Computed values

Calculations on Al on La's site in hexagonal La2O3 in P-3m1 (in its lowest form at each charge) with DFT-HSE06 (remark: the supercell may bias an open shell's anisotropy; unreliable, as a carrier is only weakly bound; not checked against measurements) yield a shift of the defect formation energy on -1.5% hydrostatic volume change, q = -1, Fermi level pinned at the valence band maximum of -24 meV, a shift of the defect formation energy on +1.5% hydrostatic volume change, q = -1, Fermi level pinned at the valence band maximum of -4 meV, a strain-induced shift in formation energy under -2% in-plane biaxial strain on (001), q = -1, E_F = E_VBM of -432 meV, a strain-induced shift in formation energy under +2% in-plane biaxial strain on (001), q = -1, E_F = E_VBM of 163 meV, an E_form(ε = -1%) − E_form(ε = 0), uniaxial σ ∥ [100], q = -1, E_F = E_V, lowest-energy orientation of -71 meV and an E_form(ε = +1%) − E_form(ε = 0), uniaxial σ ∥ [100], q = -1, E_F = E_V, lowest-energy orientation of -5 meV.
Calculations on Au on Ti's site in rock-salt TiN in Fm-3m with DFT-PBEsol (remark: not checked against measurements) yield a hydrostatic strain-induced shift in formation energy at ΔV/V = -1.5% of 216 meV, a hydrostatic strain-induced shift in formation energy at ΔV/V = +1.5% of -211 meV, a ΔE_f at -2% biaxial strain in the (001) plane, lowest-energy defect orientation of 400 meV, a ΔE_f at +2% biaxial strain in the (001) plane, lowest-energy defect orientation of -499 meV, a formation energy at -1% strain under [100] uniaxial stress relative to the unstrained crystal, energetically most favourable orientation of 84 meV and a formation energy at +1% strain under [100] uniaxial stress relative to the unstrained crystal, energetically most favourable orientation of -110 meV.
With DFT-HSE06, we obtain for Ti_Ge in germanium (global-minimum configuration found for each charge state) a formation energy change ΔE_form of the defect in charge state 0 for a -1.5% hydrostatic change in cell volume of 50 meV, a formation energy change ΔE_form of the defect in charge state 0 for a +1.5% hydrostatic change in cell volume of -48 meV, a formation energy shift for q = 0 under -2% in-plane biaxial strain on (001), energetically preferred orientation of 56 meV, a formation energy shift for q = 0 under +2% in-plane biaxial strain on (001), energetically preferred orientation of -104 meV, an E_form(ε = -1%) − E_form(ε = 0), uniaxial σ ∥ [110], q = 0, lowest-energy orientation of 16 meV and an E_form(ε = +1%) − E_form(ε = 0), uniaxial σ ∥ [110], q = 0, lowest-energy orientation of -25 meV.
Calculations on Pd_Si in silicon (global-minimum configuration found for each charge state) with DFT-HSE06 (remark: the spin is unsure) yield a shift of the defect formation energy on -1.5% hydrostatic volume change, q = -1, Fermi level pinned at the valence band maximum of -22 meV, a shift of the defect formation energy on +1.5% hydrostatic volume change, q = -1, Fermi level pinned at the valence band maximum of 17 meV, a change in defect formation energy at +2% biaxial strain in the (001) plane, most favorable orientation, charge state -1, Fermi level at the VBM of -387 meV, an E_form(ε = -1%) − E_form(ε = 0), uniaxial σ ∥ [110], q = -1, E_F = E_V, lowest-energy orientation of -152 meV and an E_form(ε = +1%) − E_form(ε = 0), uniaxial σ ∥ [110], q = -1, E_F = E_V, lowest-energy orientation of -140 meV.
Calculations on the (C_O + H_i) complex in c-indium(III) oxide (global-minimum configuration found for each charge state) with DFT-HSE06 (remark: not checked against measurements) yield a shift of the defect formation energy on -1.5% hydrostatic volume change, q = +1, Fermi level pinned at the valence band maximum of 143 meV, a shift of the defect formation energy on +1.5% hydrostatic volume change, q = +1, Fermi level pinned at the valence band maximum of -149 meV, a change in defect formation energy at -2% biaxial strain in the (001) plane, most favorable orientation, charge state +1, Fermi level at the VBM of -153 meV, a change in defect formation energy at +2% biaxial strain in the (001) plane, most favorable orientation, charge state +1, Fermi level at the VBM of -370 meV, an E_form(ε = -1%) − E_form(ε = 0), uniaxial σ ∥ [110], q = +1, E_F = E_V, lowest-energy orientation of -38 meV and an E_form(ε = +1%) − E_form(ε = 0), uniaxial σ ∥ [110], q = +1, E_F = E_V, lowest-energy orientation of -122 meV.
Calculations on Ti_Si in zinc-blende silicon carbide (global-minimum configuration found for each charge state) with DFT-HSE06 (remark: not checked against measurements) yield a formation energy change ΔE_form of the defect in charge state 0 for a -1.5% hydrostatic change in cell volume of 115 meV, a formation energy change ΔE_form of the defect in charge state 0 for a +1.5% hydrostatic change in cell volume of -112 meV, a ΔE_form (-2% biaxial strain, (001) plane, q = 0) of 183 meV, a ΔE_form (+2% biaxial strain, (001) plane, q = 0) of -217 meV, a strain-induced shift in formation energy for charge state q = 0, uniaxial stress along [110], ε = -1% of 50 meV and a strain-induced shift in formation energy for charge state q = 0, uniaxial stress along [110], ε = +1% of -57 meV.
With DFT-HSE06, we obtain for V_As in aluminum arsenide (global-minimum configuration found for each charge state) (remark: not checked against measurements) a shift of the defect formation energy on -1.5% hydrostatic volume change, q = -1, Fermi level pinned at the valence band maximum of -190 meV, a shift of the defect formation energy on +1.5% hydrostatic volume change, q = -1, Fermi level pinned at the valence band maximum of 170 meV, a change in defect formation energy at -2% biaxial strain in the (001) plane, most favorable orientation, charge state -1, Fermi level at the VBM of -751 meV, a change in defect formation energy at +2% biaxial strain in the (001) plane, most favorable orientation, charge state -1, Fermi level at the VBM of -77 meV, an E_form(ε = -1%) − E_form(ε = 0), uniaxial σ ∥ [110], q = -1, E_F = E_V, lowest-energy orientation of -219 meV and an E_form(ε = +1%) − E_form(ε = 0), uniaxial σ ∥ [110], q = -1, E_F = E_V, lowest-energy orientation of -20 meV.
With DFT-HSE06, we obtain for the (O_i + O_i) complex in β-silicon nitride (global-minimum configuration found for each charge state) (remark: not checked against measurements) a shift of the defect formation energy on -1.5% hydrostatic volume change, q = -2, Fermi level pinned at the valence band maximum of 274 meV, a shift of the defect formation energy on +1.5% hydrostatic volume change, q = -2, Fermi level pinned at the valence band maximum of -279 meV, a strain-induced shift in formation energy under -2% in-plane biaxial strain on (001), q = -2, E_F = E_VBM of 558 meV, a strain-induced shift in formation energy under +2% in-plane biaxial strain on (001), q = -2, E_F = E_VBM of -661 meV, an E_form(ε = -1%) − E_form(ε = 0), uniaxial σ ∥ [100], q = -2, E_F = E_V, lowest-energy orientation of 10 meV and an E_form(ε = +1%) − E_form(ε = 0), uniaxial σ ∥ [100], q = -2, E_F = E_V, lowest-energy orientation of -176 meV.